Calculated properties

CuZn₄ (#156) by r2SCAN → E_f -0.02 eV per atom
CsAs₄O₆Cl (#191) by HSE06+D3 → E_f -1.40 eV per atom
SrAg₂Ge₂ (#139) by PBE → E_f -0.35 eV per atom
CrIr (Pmma) by PBE → E_f -0.23 eV per atom